Calculated properties

| formula | system | method | remark | mixing energy relative to isostructural Ga2TeSe and Ga2TeS sheets [meV/atom] |
|---|---|---|---|---|
| Ga6Te3Se2S | 2D slab | GGA-PBE | doubtful: the cell and its end members may not have kept one structure | -1.627 |